DFT results

Within DFT-HSE06, mercury(II) molybdate (HgMoO4) (C2/c, monoclinic) is found to have a calculated E_g of 3.6 eV.

Ni3SbH (Pm-3m, cubic) was studied in DFT-r2SCAN, where its theoretical density equals 9.45 g cm⁻³, its E_compound − E_competing phases equals 26 meV/atom, its cohesive energy equals 3.85 eV/atom and its Fermi-level density of states equals 0.60 per eV per atom.

Hg3AsS4Cl (P63mc) (temperature: 300, bands: hse06, carriers: electrons, doping: 19) was studied in r²SCAN's bands fitted to HSE06's (with spin-orbit coupling), where its HSE06 band gap of the underlying bands, including spin–orbit coupling equals 2.22 eV.

RhCuH2 (R-3m, rhombohedral) was studied in anisotropic Eliashberg theory in PBEsol, where its anisotropic Eliashberg T_c equals 2.7 K.